Calculated properties

Calculations on a free-standing HfO2 slab (parent phase: monoclinic P21/c, orientation: (001), cation layers: 6) (2×1 cell, bare, doped with 2 In for Hf and 1 O vacancy per 53 Å² cell, dopants in the second cation layer) with r2SCAN on r2SCAN+rVV10 geometries (remark: the same calculation in r2SCAN+rVV10 missed its lab check) yield a segregation energy from the film's middle (negative if favorable) of -0.112 eV per In.
With HSE06 ΔSCF on r2SCAN+rVV10 geometries, we obtain for a surface Hf atom (bonded to 5 O and H, and to Si of the adsorbate; 0.9 Å below the adsorbate-free surface's top heavy atom) beside intact adsorbed SiHMe3 on bare monoclinic-phase HfO2 (001) substrate (coverage 0.95 per nm²) (remark: its lab check passed, but had no case like this; the surface is metastable, as it has a lower form; its calibration, in a metal, may not carry over; at best metastable, as a reacted form is lower; less sure for a transition metal in a compound) a core-level Hf 4f7/2 binding energy (from the vacuum level of the adsorbate-free surface, calibrated to one measured line) of 22.12 eV.
Calculations on an ordered monolayer of the phosphonic acid C8H19O3P (R-PO(OH)2 → RPO3* + H2, R = octyl) on bare (111)-oriented rhodium surface (4.6 molecules per nm², 2 per cell) with optB88-vdW on rev-vdW-DF2 geometries (remark: not checked against measurements) yield a reaction energy per molecule (from the uncoated surface and the gas, negative if favourable) of -1.75 eV.
Calculations on an In atom (bonded to 5 O at 2.03 to 2.24 Å) in In-Ga-Zn oxide (amorphous, 2:1:2 metal atomic ratio) (defect-free, quenched sample 7) with HSE06 on r2SCAN geometries (remark: such values missed their lab check, which had only other elements; a learned potential made the glass) yield a quadrupole coupling C_Q of ¹¹⁵In of -326 MHz.
With HISS, we obtain for a near-interface H interstitial at coherently strained Al0.25Ga0.75As on GaAs(001) (5.7 Å into the GaAs from interface 1, bonded to 1 As + 1 Ga at charge +1, bonded to 1 Ga at charge -1) (remark: one site in one model; shallow levels aren't counted; its depth differs with its charge) a stable charge with the Fermi level at the VBM of GaAs of 1 e and a stable charge with the Fermi level at the CBM of GaAs of -1 e.
Calculations on an ordered monolayer of the amine C18H39N (R-NH2 → RNH2*, R = octadecyl) on bare (110)-oriented tantalum surface (4.35 molecules per nm², 1 per cell) with r2SCAN+rVV10 on rev-vdW-DF2 geometries (remark: not checked against measurements) yield a reaction energy per molecule (from the uncoated surface and the gas, negative if favourable) of -2.40 eV and a work function of the uncoated surface of 5.01 eV.
With r2SCAN+rVV10, we obtain for the Pt(111)/wz-Al0.67Sc0.33N(0001)/Pt(111) heterostructure under short-circuit conditions (8 cation planes thick, ordered alloy with zigzag chains of the rarer cation, fcc Pt strained to fit the film, abrupt single-domain model, with W in place of the metal of the electrode's first plane at its top interface, polarized away from the top interface) (remark: the same calculation in HSE06 missed its lab check) an electron barrier (interface that the polarization points away from) of 0.69 eV, an electron barrier (interface that the polarization points toward) of 2.28 eV, a hole barrier (interface that the polarization points away from) of 2.73 eV and a hole barrier (interface that the polarization points toward) of 1.14 eV.
With r²SCAN, we obtain for brittle cleavage parallel to the (100) crystallographic plane of CHf (space group Fm-3m) (cut between atomic planes 2.32 Å apart, with Hf and C outermost on both sides) a rigid separation energy (at a rigid opening of 0.15 Å) of 0.162 J/m², a rigid separation energy (at a rigid opening of 0.3 Å) of 0.527 J/m², a rigid separation energy (at a rigid opening of 0.45 Å) of 0.970 J/m², a rigid separation energy (at a rigid opening of 0.6 Å) of 1.420 J/m², a rigid separation energy (at a rigid opening of 0.8 Å) of 1.973 J/m² and a rigid separation energy (at a rigid opening of 1.05 Å) of 2.535 J/m².
With r2SCAN+rVV10, we obtain for the band of the O-H stretch of weakly hydrogen-bonded OH bonded to Si (2 modes per cell) at the reacting site before the step O-HfCl3* + HCOOH → O-HfCl2(O2CH)* + HCl (earlier: HfCl4 binds at O-H and loses Cl as HCl) on α-cristobalite SiO2(101) with 4.9 single silanols per nm² (1.6 nm² cell) (remark: such values missed their lab check in r2SCAN+rVV10) a harmonic wavenumber (intensity-weighted mean) of 3780 cm-1 and a harmonic wavenumber with D in place of H of 2754 cm-1.
Calculations on the reaction Ir(CH2CHCHCH2)(Cp)* + O* → Ir(cyclo[CCHCHCHCH])(CH2CHCHCH2)* + OH* on Ir(100) with optB88-vdW//rev-vdW-DF2 (remark: the same calculation in rev-vdW-DF2 missed its lab check) yield an activation barrier from the separately adsorbed reactants of 0.17 eV.
With r2SCAN on r2SCAN+rVV10 geometries, we obtain for a Hf atom (bonded to 4 N, and to 2 Ru of the surface) of intact adsorbed Hf(NEt2)4 on bare (0001)-oriented ruthenium surface (coverage 0.63 per nm²) a Bader charge of Hf (ground state) of 2.20 e, a Bader charge of Hf (with the core hole, counting its charge) of 1.99 e and an adsorbate's gain of Bader electrons with the core hole (which overstates the charge transfer) of 0.97.
Calculations on an H on metal at an O vacancy holding two H (charge 0) in amorphous gallium zinc oxide with an atomic Ga:Zn ratio of 2:1 with r²SCAN (remark: such values missed their lab check, which had only other elements; a learned potential made the glass) yield a size of the quadrupole coupling C_Q of ²H (mean over 16 sites) of 0.078 MHz, a size of the quadrupole coupling C_Q of ²H (lowest of 16 sites) of 0.053 MHz, a size of the quadrupole coupling C_Q of ²H (highest of 16 sites) of 0.096 MHz, a scatter (1σ) of the size of the quadrupole coupling C_Q of ²H (over 16 sites) of 0.012 MHz, a size of the quadrupole coupling C_Q of ²H (mean over the 5 sites where it's bonded to 1 Ga) of 0.077 MHz and a size of the quadrupole coupling C_Q of ²H (mean over the 3 sites where it's bonded to 2 Ga) of 0.094 MHz.